Zn2PI [#122] was studied in r2SCAN meta-GGA, where its electronic permittivity by r2SCAN equals 6.54.